Calculated properties

Nb2ZrTiN4 (space group P3m1, #156), same cell size and shape as Hf2ZrTiN4 by r2SCAN => theoretical band gap 0.00 eV